Calculated properties

hexagonal La2O3 (space group P-3m1), Y on La's site next to interstitial H, charge 0, spin 1/2, about Cs symmetry, nucleus: O with 4 La at 2.36 to 2.44 Å and 1 H at 2.45 Å, 2.45 Å from the atom with the most spin, mean of 2 alike by PBEsol on HSE06 geometries (remark: this charge is never the stable one) -> isotropic part of the ¹⁷O hyperfine tensor -7.81 MHz, electron–nuclear dipolar coupling constant T for ¹⁷O (A∥ = A_iso + 2T) -10.7 MHz, nuclear quadrupole coupling constant of ¹⁷O -0.52 MHz, spin density integrated over the atom's Voronoi cell 0.066 electrons
tetragonal HfSiO4 (space group I41/amd), Y_Hf-Ti_Hf pair, charge 0, spin 1/2, about C1 symmetry, nucleus: O with 1 Si at 1.67 Å, 1 Ti at 2.04 Å and 1 Hf at 2.69 Å, 2.21 Å from the atom with the most spin by hybrid DFT (HSE06) -> isotropic part of the ¹⁷O hyperfine tensor -65.8 MHz, electron–nuclear dipolar coupling constant T for ¹⁷O (A∥ = A_iso + 2T) -69.2 MHz, nuclear quadrupole coupling constant of ¹⁷O 7.34 MHz, η_EFG 0.74, spin density integrated over the atom's Voronoi cell 0.426 electrons, s-orbital spin population in the atom's PAW sphere 0.011 electrons
monoclinic HfO2 (space group P21/c), Li_i-Ti_Hf pair, charge -1, spin 1, about C1 symmetry, nucleus: O with 2 Hf at 2.00 to 2.08 Å, 1 Li at 2.07 Å and 1 Ti at 2.19 Å, 2.19 Å from the atom with the most spin by PBEsol on HSE06 geometries -> isotropic part of the ¹⁷O hyperfine tensor 2.69 MHz, electron–nuclear dipolar coupling constant T for ¹⁷O (A∥ = A_iso + 2T) -0.78 MHz, nuclear quadrupole coupling constant of ¹⁷O -0.95 MHz, spin density integrated over the atom's Voronoi cell 0.033 electrons
HfZrO4 (space group Pc), Mn_Hf center, polar orthorhombic phase, Hf and Zr in alternate (001) planes, charge -2, spin 5/2, about C1 symmetry, nucleus: O with 2 Zr at 2.11 to 2.19 Å, 1 Mn at 2.17 Å and 1 Hf at 2.18 Å, 2.17 Å from the atom with the most spin by r2SCAN on HSE06 geometries (remark: in a test radical the isotropic part was over 25% off the all-electron value) -> isotropic part of the ¹⁷O hyperfine tensor -7.22 MHz, electron–nuclear dipolar coupling constant T for ¹⁷O (A∥ = A_iso + 2T) -1.01 MHz
alpha-Al2O3 (space group R-3c), Y_Al-Mg_Al pair, charge +1, spin 1, about C1 symmetry, nucleus: O with 2 Al at 1.91 to 1.93 Å, 1 Mg at 2.00 Å, 1 Y at 2.12 Å and 1 O at 2.16 Å, 2.62 Å from the atom with the most spin by PBEsol on HSE06 geometries -> isotropic part of the ¹⁷O hyperfine tensor -26.3 MHz, electron–nuclear dipolar coupling constant T for ¹⁷O (A∥ = A_iso + 2T) -23.9 MHz, nuclear quadrupole coupling constant of ¹⁷O -4.30 MHz, spin density integrated over the atom's Voronoi cell 0.310 electrons
rutile TiO2 (space group P42/mnm), Os_Ti center, charge +3, spin 1/2, about D2h symmetry, nucleus: O with 1 Os at 1.88 Å and 2 Ti at 2.07 to 2.09 Å, 1.88 Å from the atom with the most spin, mean of 4 alike by PBEsol on HSE06 geometries -> isotropic part of the ¹⁷O hyperfine tensor -0.46 MHz, electron–nuclear dipolar coupling constant T for ¹⁷O (A∥ = A_iso + 2T) -13.4 MHz, nuclear quadrupole coupling constant of ¹⁷O -1.93 MHz, spin density integrated over the atom's Voronoi cell 0.084 electrons
quartz (SiO2) (space group P3221), Zr_Si-P_Si pair, charge 0, spin 1/2, about C1 symmetry, nucleus: O with 1 P at 1.58 Å and 1 Zr at 1.99 Å, 1.58 Å from the atom with the most spin by DD-PBE0 on HSE06 geometries (remark: this charge is never the stable one) -> isotropic part of the ¹⁷O hyperfine tensor -9.34 MHz, electron–nuclear dipolar coupling constant T for ¹⁷O (A∥ = A_iso + 2T) -3.31 MHz, nuclear quadrupole coupling constant of ¹⁷O -5.51 MHz, spin density integrated over the atom's Voronoi cell 0.018 electrons
rutile GeO2 (space group P42/mnm), Al_Ge-Al_Ge pair, charge 0, spin 1, about Cs symmetry, nucleus: O with 1 Al at 1.98 Å and 2 Ge at 1.98 to 2.04 Å, 2.86 Å from the atom with the most spin by PBEsol on HSE06 geometries (remark: not a gapped ground state in this method) -> isotropic part of the ¹⁷O hyperfine tensor -8.18 MHz, electron–nuclear dipolar coupling constant T for ¹⁷O (A∥ = A_iso + 2T) -29.9 MHz, nuclear quadrupole coupling constant of ¹⁷O -1.82 MHz, spin density integrated over the atom's Voronoi cell 0.403 electrons
β-Ga2O3, Sr_Ga center, charge +2, spin 3/2, on the Ga site with 6 O at a mean 2.00 Å, about Cs symmetry, nucleus: O with 2 Ga at 1.87 Å and 1 Sr at 2.34 Å, 3.82 Å from the atom with the most spin by hybrid DFT (HSE06) (remark: a lower, rearranged state exists; a state with opposed spins is lower; the ground state is unsure) -> isotropic part of the ¹⁷O hyperfine tensor -31.3 MHz, electron–nuclear dipolar coupling constant T for ¹⁷O (A∥ = A_iso + 2T) -28.2 MHz, spin density integrated over the atom's Voronoi cell 0.529 electrons, s-orbital spin population in the atom's PAW sphere 0.015 electrons, spin-up minus spin-down p occupation in the atom's PAW sphere 0.446 electrons
MgO (space group Fm-3m), Ti on Mg's site next to interstitial H, charge -1, spin 1, about C3v symmetry, nucleus: O with 6 Mg at 2.09 to 2.12 Å, 3.61 Å from the atom with the most spin, mean of 3 alike by DD-PBE0 on HSE06 geometries -> isotropic part of the ¹⁷O hyperfine tensor -0.16 MHz, electron–nuclear dipolar coupling constant T for ¹⁷O (A∥ = A_iso + 2T) -0.30 MHz, nuclear quadrupole coupling constant of ¹⁷O 0.12 MHz, spin density integrated over the atom's Voronoi cell 0.002 electrons
monoclinic ZrO2 (space group P21/c), O_i-Ge_Zr pair, charge +1, spin 1/2, about C1 symmetry, nucleus: O with 1 O at 1.32 Å, 1 Ge at 1.97 Å and 2 Zr at 2.56 to 2.83 Å, part of the defect, 1.32 Å from the atom with the most spin by DD-PBE0 on HSE06 geometries -> isotropic part of the ¹⁷O hyperfine tensor -36.3 MHz, electron–nuclear dipolar coupling constant T for ¹⁷O (A∥ = A_iso + 2T) -80.7 MHz, nuclear quadrupole coupling constant of ¹⁷O -12.3 MHz, spin density integrated over the atom's Voronoi cell 0.439 electrons
cubic Y2O3 (space group Ia-3), V_Y-F_O pair, charge -1, spin 1/2, on the Y site with 6 O at a mean 2.28 Å, about C1 symmetry, nucleus: O with 3 Y at 2.28 to 2.40 Å, with the most spin by DD-PBE0 on HSE06 geometries (remark: this charge is never the stable one) -> isotropic part of the ¹⁷O hyperfine tensor -42.0 MHz, electron–nuclear dipolar coupling constant T for ¹⁷O (A∥ = A_iso + 2T) -128 MHz, nuclear quadrupole coupling constant of ¹⁷O -16.2 MHz, spin density integrated over the atom's Voronoi cell 0.898 electrons
ZnO, Ga_Zn-Ag_Zn pair, charge +1, spin 1/2, about C1 symmetry, nucleus: O with 3 Zn at 1.97 to 1.99 Å and 1 Ag at 2.15 Å, 2.15 Å from the atom with the most spin by DD-PBE0 on HSE06 geometries -> isotropic part of the ¹⁷O hyperfine tensor -49.7 MHz, electron–nuclear dipolar coupling constant T for ¹⁷O (A∥ = A_iso + 2T) -35.9 MHz, nuclear quadrupole coupling constant of ¹⁷O -3.61 MHz, spin density integrated over the atom's Voronoi cell 0.215 electrons
rutile SnO2 (space group P42/mnm), Tc_Sn center, charge +2, spin 1/2, about D2h symmetry, nucleus: O with 3 Sn at 2.04 to 2.07 Å, 5.67 Å from the atom with the most spin, mean of 4 alike by DD-PBE0 on HSE06 geometries -> isotropic part of the ¹⁷O hyperfine tensor -0.45 MHz, electron–nuclear dipolar coupling constant T for ¹⁷O (A∥ = A_iso + 2T) -0.20 MHz, nuclear quadrupole coupling constant of ¹⁷O 6.65 MHz, spin density integrated over the atom's Voronoi cell 0.001 electrons